First-principles data

According to DFT-PBEsol, ordered Hg₀.₁₂₅Zn₀.₈₇₅S (P3m1) has a ΔH_f of -0.74 eV atom⁻¹.
At the HSE06+D3(BJ) level, V2CAsP (P2/m) shows a D(E) averaged from about 0.4 eV below to about 0.4 eV above E_F of 0.296 states/eV per atom and an ω_max(Γ) of the simulation cell of 711.5 1/cm.